Calculated properties

wurtzite BeO (P63mc), Ta on Be's site / G₀W₀@r²SCAN + r²SCAN relaxation energies (remark: spin-orbit coupling matters here, and is left out; less sure for a partly filled d or f shell; a charge may not be stable; the host's gap may be too narrow; not converged with the cell's size; not checked against measurements) / transition level above valence band (-1/-2): 9.03 eV
rhombohedral bismuth(III) selenide, nitrogen interstitial defect, with the pure elements as reservoirs / rev-vdW-DF2 with HSE06 band edges (remark: a lower state may be missing; not checked against measurements) / formation energy with Fermi level in mid gap: 2.78 eV / most stable charge with Fermi level in mid gap: -1 e